According to r2SCAN, the (010) BiPd2Ca2 surface (space group C2/c) (5.6-Å-thick slab) has an avg. NN distance rNN of 2.737 Å, a film thickness t from the outermost nuclear positions of 4.557 Å and a shortest interatomic distance of 2.632 Å.
At the PBEsol level, the (010) surface of SmAsTe (space group Pnma) (8.1 Å film) shows an avg. NN distance rNN of 2.778 Å, a film thickness t from the outermost nuclear positions of 6.696 Å and a shortest interatomic distance of 2.498 Å.
At the r2SCAN level, the (001) Pt12W surface (space group Im-3) (11.1-Å-thick slab) shows an avg. NN distance rNN of 2.635 Å, a film thickness t from the outermost nuclear positions of 9.865 Å and a shortest interatomic distance of 2.609 Å.
At the PBEsol level, a (11-20)-oriented slab of V2TiC2 (slab thickness of about 7 Å, indexed in the ordered cell, Ti atoms nearest the surface replaced with Mo) shows an avg. NN distance rNN of 1.975 Å, a z_max − z_min of the atomic positions of 5.983 Å and a nearest-neighbor distance between a substituted site and the rest of the film of 2.016 Å.
According to r2SCAN, the (10-11) Cr6W7 surface (space group R-3m) (4.1-Å-thick slab) has an avg. NN distance rNN of 2.482 Å, a film thickness t from the outermost nuclear positions of 3.596 Å and a shortest interatomic distance of 2.358 Å.
At the r2SCAN level, the (100) surface of Sr2CuO2ClBr (space group I4mm) (3.9 Å film) shows an avg. NN distance rNN of 2.327 Å, a film thickness t from the outermost nuclear positions of 5.424 Å and a shortest interatomic distance of 1.954 Å.
At the r2SCAN level, the (100) surface of LaIr2B2C (space group I4/mmm) (3.8 Å film) shows an avg. NN distance rNN of 1.870 Å, a film thickness t from the outermost nuclear positions of 1.832 Å and a shortest interatomic distance of 1.483 Å.
According to r2SCAN, the (11-20) Ti2Ge surface (space group P63/mmc) (13.4-Å-thick slab) has an avg. NN distance rNN of 2.627 Å, a film thickness t from the outermost nuclear positions of 11.64 Å and a shortest interatomic distance of 2.588 Å.
According to r2SCAN, the (100) surface of PtIn5 (space group I4/mcm) (3.5 Å film) has an avg. NN distance rNN of 2.780 Å, a film thickness t from the outermost nuclear positions of 1.995 Å and a shortest interatomic distance of 2.747 Å.
According to r2SCAN, the (001) PdYMg surface (space group Pnma) (17.1-Å-thick slab) has an avg. NN distance rNN of 2.790 Å, a film thickness t from the outermost nuclear positions of 15.67 Å and a shortest interatomic distance of 2.671 Å.
According to PBEsol, a (100) film of Sc2Pt2Ga (about 8 Å thick (on the ordered crystal's own axes), with Al for the outermost Ga) has an avg. NN distance rNN of 2.601 Å, a z_max − z_min of the atomic positions of 6.601 Å and a nearest-neighbor distance between a substituted site and the rest of the film of 2.591 Å.
According to r2SCAN, the (100) AgCaSr surface (space group I4mm) (3.8-Å-thick slab) has an avg. NN distance rNN of 3.089 Å, a film thickness t from the outermost nuclear positions of 3.523 Å and a shortest interatomic distance of 2.990 Å.
According to r2SCAN, the (100) NbYAsO surface (space group P4/nmm) (9.8-Å-thick slab) has an avg. NN distance rNN of 2.388 Å, a film thickness t from the outermost nuclear positions of 8.166 Å and a shortest interatomic distance of 2.115 Å.
According to r2SCAN+D3(BJ), a 2D sheet of Mo2Se3Te (space group Pm) (number of layers: 3) has an avg. NN distance rNN of 2.564 Å, a z_max − z_min of the atomic positions of 17.01 Å and an average interlayer distance d of 6.659 Å.
According to PBEsol, a (11-20)-oriented slab of LuFrSe2 (slab thickness of about 8 Å, indexed in the ordered cell, Fr atoms nearest the surface replaced with Cs) has an avg. NN distance rNN of 2.918 Å, a z_max − z_min of the atomic positions of 7.026 Å and a nearest-neighbor distance between a substituted site and the rest of the film of 3.833 Å.
According to r2SCAN, the (10-10) BiCuCa surface (space group P-62m) (6.2-Å-thick slab) has an avg. NN distance rNN of 2.792 Å, a film thickness t from the outermost nuclear positions of 5.281 Å and a shortest interatomic distance of 2.393 Å.
At the r2SCAN level, the (001) surface of CaRu4Sn6 (space group I-42m) (9.8 Å film) shows an avg. NN distance rNN of 2.669 Å, a film thickness t from the outermost nuclear positions of 8.864 Å and a shortest interatomic distance of 2.593 Å.
At the r2SCAN level, the (100) surface of Pt4CuGa (space group C2/m) (11.0 Å film) shows an avg. NN distance rNN of 2.594 Å, a film thickness t from the outermost nuclear positions of 8.896 Å and a shortest interatomic distance of 2.564 Å.
According to PBEsol, the (11-20) surface of FeCo4Ni3 (space group R3m) (4.9 Å film) has an avg. NN distance rNN of 2.358 Å, a film thickness t from the outermost nuclear positions of 3.752 Å and a shortest interatomic distance of 2.342 Å.
At the r2SCAN level, the (100) WTa8 surface (space group I4/mmm) (9.8-Å-thick slab) shows an avg. NN distance rNN of 2.748 Å, a film thickness t from the outermost nuclear positions of 7.919 Å and a shortest interatomic distance of 2.688 Å.
According to HSE06, the (001) surface of Ca3VN3 (space group Cmcm) (7.5 Å film) has an avg. NN distance rNN of 2.057 Å, a film thickness t from the outermost nuclear positions of 5.157 Å and a shortest interatomic distance of 1.786 Å.
At the r2SCAN level, the (100) AlWO4 surface (space group Cmmm) (6.3-Å-thick slab) shows an avg. NN distance rNN of 1.799 Å, a film thickness t from the outermost nuclear positions of 6.340 Å and a shortest interatomic distance of 1.661 Å.
At the PBEsol level, a (100)-oriented slab of TiSiSb (slab thickness of about 9 Å, indexed in the ordered cell, Ti atoms nearest the surface replaced with V) shows an avg. NN distance rNN of 2.613 Å, a z_max − z_min of the atomic positions of 7.413 Å and a nearest-neighbor distance between a substituted site and the rest of the film of 2.479 Å.
According to r2SCAN, the (10-10) Cu6La2P3 surface (space group P-62m) (12.4-Å-thick slab) has an avg. NN distance rNN of 2.445 Å, a film thickness t from the outermost nuclear positions of 10.69 Å and a shortest interatomic distance of 2.260 Å.
According to PBEsol, the (101) CrTi4Ge3 surface (space group I4/mcm) (4.4-Å-thick slab) has an avg. NN distance rNN of 2.502 Å, a film thickness t from the outermost nuclear positions of 3.115 Å and a shortest interatomic distance of 1.929 Å.
At the r2SCAN level, the (001) ScCa2O3 surface (space group Immm) (14.8-Å-thick slab) shows an avg. NN distance rNN of 2.252 Å, a film thickness t from the outermost nuclear positions of 13.62 Å and a shortest interatomic distance of 2.028 Å.
According to r2SCAN, the (100) AlRh2Ta surface (space group I4/mmm) (4.0-Å-thick slab) has an avg. NN distance rNN of 2.616 Å, a film thickness t from the outermost nuclear positions of 2.225 Å and a shortest interatomic distance of 2.591 Å.
At the PBEsol level, the (110) surface of ZnGaBi (space group F-43m) (9.3 Å film) shows an avg. NN distance rNN of 2.732 Å, a film thickness t from the outermost nuclear positions of 7.637 Å and a shortest interatomic distance of 2.562 Å.
According to HSE06, the (11-20) GaInP2 surface (space group R-3m) (6.0-Å-thick slab) has an avg. NN distance rNN of 2.317 Å, a film thickness t from the outermost nuclear positions of 4.632 Å and a shortest interatomic distance of 2.167 Å.
At the r2SCAN level, the (001) Pd2Mo surface (space group Cmcm) (11.1-Å-thick slab) shows an avg. NN distance rNN of 2.628 Å, a film thickness t from the outermost nuclear positions of 9.025 Å and a shortest interatomic distance of 2.436 Å.
According to HSE06, the (11-20) TlAg2NaSe2 surface (space group P-3m1) (8.9-Å-thick slab) has an avg. NN distance rNN of 2.754 Å, a film thickness t from the outermost nuclear positions of 6.875 Å and a shortest interatomic distance of 2.589 Å.
According to PBEsol, a (100)-oriented slab of TaHfSi (slab thickness of about 11 Å, indexed in the ordered cell, Ta atoms nearest the surface replaced with Zr) has an avg. NN distance rNN of 2.683 Å, a z_max − z_min of the atomic positions of 10.06 Å and a nearest-neighbor distance between a substituted site and the rest of the film of 2.759 Å.